Calculations on Sr2TiSnO6 (I4/m) with PET-OMat-S (machine-learned potential) yield a volume of 13.0 Å³ per atom.